Simulation summary

Within rev-vdW-DF2, a free-standing 2D crystal of orthorhombic indium(I) bromide (InBr) (space group Cmcm) (1-layer) is found to have a mean distance to the nearest neighbour of 3.016 Å, a height between the outermost atoms of 3.568 Å and a lattice constant a of 4.562 Å. Within PBEsol, the (11-20) surface of ferroelectric LiTaO3 (space group R3c) (10.3 Å film) is found to have a mean distance to the nearest neighbour of 1.897 Å, a distance between the film's outermost nuclei of 9.695 Å and a shortest distance between two atoms of 1.795 Å. the (10-10) hexagonal Al5Mo surface (space group P6322) (4.2 Å thin film) was studied in PBEsol, where its mean distance to the nearest neighbour equals 2.633 Å, its distance between the film's outermost nuclei equals 2.958 Å and its shortest distance between two atoms equals 2.596 Å. the (001) B20 osmium monosilicide surface (7.2 Å thin film) was studied in r2SCAN, where its mean distance to the nearest neighbour equals 2.389 Å, its distance between the film's outermost nuclei equals 5.551 Å and its shortest distance between two atoms equals 2.335 Å. Within r2SCAN, the (11-20) surface of InGa3As2Sb2 (space group P3m1) (4.3 Å film) is found to have a mean distance to the nearest neighbour of 2.477 Å, a distance between the film's outermost nuclei of 3.237 Å and a shortest distance between two atoms of 2.395 Å. The (11-20) surface of TaNbP2 (space group P-6m2) (8.3 Å film) was studied in PBE, where its mean distance to the nearest neighbour equals 2.494 Å, its distance between the film's outermost nuclei equals 6.729 Å and its shortest distance between two atoms equals 2.462 Å. the (010) monoclinic ordered Sc0.75Al0.25N surface (space group C2/m) (6.2 Å thin film) was studied in PBEsol, where its mean distance to the nearest neighbour equals 1.982 Å, its distance between the film's outermost nuclei equals 4.591 Å and its shortest distance between two atoms equals 1.892 Å. Within PBEsol, the (010) monoclinic ordered AlP0.75As0.25 surface (space group Cm) (7.8 Å thin film) is found to have a mean distance to the nearest neighbour of 2.349 Å, a distance between the film's outermost nuclei of 6.533 Å and a shortest distance between two atoms of 2.324 Å. the (100) tetragonal AsBaNi2P surface (space group I4mm) (7.9 Å thin film) was studied in PBEsol, where its mean distance to the nearest neighbour equals 2.414 Å, its distance between the film's outermost nuclei equals 6.335 Å and its shortest distance between two atoms equals 2.132 Å. Within PBEsol, the (010) monoclinic ordered NiGe0.5Si0.5 surface (space group P21/m) (5.1 Å thin film) is found to have a mean distance to the nearest neighbour of 2.266 Å, a distance between the film's outermost nuclei of 3.490 Å and a shortest distance between two atoms of 2.237 Å. the (010) orthorhombic O6Pb2VY surface (space group Amm2) (9.3 Å thin film) was studied in PBEsol, where its mean distance to the nearest neighbour equals 1.970 Å, its distance between the film's outermost nuclei equals 8.469 Å and its shortest distance between two atoms equals 1.633 Å. the (001) monoclinic ordered CoGe0.5Si0.5 surface (space group P21) (9.0 Å thin film) was studied in PBEsol, where its mean distance to the nearest neighbour equals 2.278 Å, its distance between the film's outermost nuclei equals 8.313 Å and its shortest distance between two atoms equals 2.206 Å. Within PBEsol, a (100)-oriented slab of AgIn (thickness t ≈ 7 Å (ordered-cell indices), Al substitution at the outermost In sites) is found to have a mean distance to the nearest neighbour of 2.815 Å, a height between the outermost atoms of 4.596 Å and a distance from a replaced site to the nearest atom of the rest of the film of 2.812 Å. A free-standing 2D crystal of ClHf2I3P4Zr2 was studied in PBEsol, where its mean distance to the nearest neighbour equals 2.628 Å, its height between the outermost atoms equals 3.580 Å, its lattice constant a equals 7.635 Å, its lattice constant b equals 13.50 Å, its mean distance from Cl to its 3 nearest neighbours equals 2.720 Å and its mean distance from I to its 3 nearest neighbours equals 3.025 Å. the (10-10) CdI2-type rhodium ditelluride surface (13.5 Å thin film) was studied in PBEsol, where its mean distance to the nearest neighbour equals 2.585 Å, its distance between the film's outermost nuclei equals 11.88 Å and its shortest distance between two atoms equals 2.540 Å. The (001) surface of HfZr2CN2 (space group Immm) (4.9 Å film) was studied in PBE, where its mean distance to the nearest neighbour equals 2.235 Å, its distance between the film's outermost nuclei equals 3.072 Å and its shortest distance between two atoms equals 2.229 Å. the (010) monoclinic Ge2NiPt surface (space group P21/m) (7.2 Å thin film) was studied in PBEsol, where its mean distance to the nearest neighbour equals 2.366 Å, its distance between the film's outermost nuclei equals 5.499 Å and its shortest distance between two atoms equals 2.303 Å. Within PBE, the (010) orthorhombic RuSi3W2Zr3 surface (space group Amm2) (18.3 Å thin film) is found to have a mean distance to the nearest neighbour of 2.599 Å, a distance between the film's outermost nuclei of 16.83 Å and a shortest distance between two atoms of 2.449 Å. the (100) orthorhombic Al5Ni surface (space group Cmmm) (3.9 Å thin film) was studied in PBE, where its mean distance to the nearest neighbour equals 2.539 Å, its distance between the film's outermost nuclei equals 2.902 Å and its shortest distance between two atoms equals 2.421 Å. the (11-20) trigonal FeNiPt surface (space group P3m1) (5.3 Å thin film) was studied in PBEsol, where its mean distance to the nearest neighbour equals 2.412 Å, its distance between the film's outermost nuclei equals 3.987 Å and its shortest distance between two atoms equals 2.340 Å. The (11-20) face of trigonal zinc silicon nitride (ZnSiN2) (space group P3m1) (7.6 Å thin film) was studied in PBEsol, where its mean distance to the nearest neighbour equals 1.765 Å, its distance between the film's outermost nuclei equals 6.673 Å and its shortest distance between two atoms equals 1.638 Å. the (100) tetragonal Cu2IN surface (space group I-4m2) (3.5 Å thin film) was studied in LDA, where its mean distance to the nearest neighbour equals 1.924 Å, its distance between the film's outermost nuclei equals 2.936 Å and its shortest distance between two atoms equals 1.756 Å. Within PBEsol, the (10-10) hexagonal Ge2Ni6P surface (space group P-62m) (21.2 Å thin film) is found to have a mean distance to the nearest neighbour of 2.271 Å, a distance between the film's outermost nuclei of 19.62 Å and a shortest distance between two atoms of 2.169 Å. A free-standing 2D crystal of tetragonal CuO2Sn (space group P4mm) (2 layers thick) was studied in PBE+D3(BJ), where its mean distance to the nearest neighbour equals 2.020 Å, its height between the outermost atoms equals 5.917 Å and its mean spacing of the layers equals 4.372 Å. Within PBEsol, the (001) monoclinic silver carbonate surface (9.8 Å thin film) is found to have a mean distance to the nearest neighbour of 1.562 Å, a distance between the film's outermost nuclei of 8.713 Å and a shortest distance between two atoms of 1.275 Å. The (100) face of orthorhombic tellurium trioxide (TeO3) (space group Pnma) (5.3 Å thin film) was studied in PBE, where its mean distance to the nearest neighbour equals 1.867 Å, its distance between the film's outermost nuclei equals 5.392 Å and its shortest distance between two atoms equals 1.785 Å. Within PBE, the (110) rock salt hafnium carbide surface (space group Fm-3m) (8.2 Å thin film) is found to have a mean distance to the nearest neighbour of 2.249 Å, a distance between the film's outermost nuclei of 6.477 Å and a shortest distance between two atoms of 2.188 Å. A free-standing 2D crystal of monoclinic Hf3S4Se2 (space group C2/m) (2 layers thick) was studied in PBE+D3(BJ), where its mean distance to the nearest neighbour equals 2.563 Å, its height between the outermost atoms equals 9.189 Å and its mean spacing of the layers equals 5.922 Å. the (001) monoclinic PdPtTe4 surface (space group P21/c) (6.6 Å thin film) was studied in PBEsol, where its mean distance to the nearest neighbour equals 2.678 Å, its distance between the film's outermost nuclei equals 5.081 Å and its shortest distance between two atoms equals 2.667 Å. Within r2SCAN, the (010) face of monoclinic magnesium metavanadate (MgV2O6) (space group C2/m) (6.9 Å thin film) is found to have a mean distance to the nearest neighbour of 1.718 Å, a distance between the film's outermost nuclei of 5.844 Å and a shortest distance between two atoms of 1.632 Å. Within rev-vdW-DF2, a sheet of GeSb2Te4 (space group R3m) (1 layer) is found to have a mean distance to the nearest neighbour of 2.981 Å, a height between the outermost atoms of 11.10 Å and a lattice constant a of 4.244 Å. A free-standing 2D crystal of monoclinic AgI4In (space group P2/m) (2 layers thick) was studied in PBE+D3(BJ), where its mean distance to the nearest neighbour equals 2.939 Å, its height between the outermost atoms equals 10.26 Å and its mean spacing of the layers equals 6.744 Å.